* P1 S3 Ti1 in R-3, 2D form, 2 layers: LDA (remark: doubtful) DOS at the Fermi level 0.707 states/eV per atom, maximum site-projected spin moment 0.004 μ_B
* Hf1 N4 Zr3 in Pm-3m: SevenNet-0 (machine-learned potential) Voigt–Reuss–Hill shear modulus 100.8 GPa, E_Hill 268.6 GPa, highest Gamma-point phonon wavenumber of the calculated cell 358.3 cm^-1, enthalpy of mixing ΔH_mix from the Fm-3m end members HfN and ZrN -0.868 meV atom⁻¹, isotropic Poisson ratio (VRH) 0.333, polycrystalline P-wave velocity 6.803 km s⁻¹
* 3R-MoS2, 2D form, 3 layers: PBE+D3(BJ) directionally averaged hole effective mass (harmonic mean) 0.747 m₀
* Hf2Mo2CN in Cmmm, (100) surface, 7.0 Å film: PBE calculated bandgap energy 0.00 eV
* N3 Nb1 Ti2 in I4/mmm, (110) surface plane, 6.4 Å film: PBEsol nearest-neighbor distance averaged over all atoms 2.045 angstrom, geometric slab thickness excluding atomic radii 4.600 angstrom, smallest interatomic separation 1.976 angstrom
* Li2GaAlO4 in C2/m: PBEsol atomic volume 8.4 Å³ per atom
* Ge2 Mo1 Si2 Ti1 in C2: PET-MAD-S 1.6 (machine-learned potential) atomic volume 14.3 Å³ per atom
* Al1 As1 B2 Sb2 in P3m1, Se replacing Sb (4-fold site), 1 in 8: PBEsol substitution energy E_sub 0.87 eV
* SnSiC2 in P3m1, neutral Sn-on-Si antisite (site 3 of 3), 36-atom cell, from the pure elements: PBEsol formation energy 1.43 eV
* Ge3 N8 Si2 Sn1 in C2, neutral Ge-on-Si antisite, 28-atom cell, from the pure elements: SevenNet-l3i5 (machine-learned potential) formation energy 2.38 eV
* H1 Na1 O1 in Pbcm, neutral vacant O site, 24-atom cell, from the pure elements: PBEsol+D3 formation energy 4.02 eV
* Li3 P1 S4 in I-42m, (100) surface plane, 11.2 Å film: HSE06@PBE conduction band minimum below the vacuum level 3.23 eV
* Cu2 In1 O4 Sc1 in C2/m: LDA (remark: without LO-TO splitting) highest-frequency Γ mode without LO–TO splitting 702 cm^-1
* rhombohedral CdTiO3: PBEsol unit-cell parameter a 5.231 angstrom, unit cell dimension c 14.80 angstrom, density ρ 5.915 g/cc, nearest-neighbor distance averaged over all atoms 1.945 angstrom, smallest interatomic separation 1.879 angstrom; vs measured: a = 5.248, c = 14.906 Å (ilmenite, low-temperature form), density 5.8 g/cm³ (ilmenite)
* K2SiO3 in Cmcm: LDA me* 0.43 m₀
* rutile SnO2 in P42/mnm: PBEsol unit-cell parameter a 4.771 angstrom, unit cell dimension c 3.213 angstrom, density ρ 6.844 g/cc, nearest-neighbor distance averaged over all atoms 2.067 angstrom, smallest interatomic separation 2.067 angstrom; vs measured: a = 4.73, c = 3.18 Å (cassiterite), density 6.85 g/cm³ (rutile)